| Compound | Space group | Functional | Energy spacing of the two uppermost valence bands [eV] |
|---|---|---|---|
| BaHf(AsO4)2 | P-3 | r2SCAN | 0.00 |
| InGa2F9 | P321 | r2SCAN | 0.00 |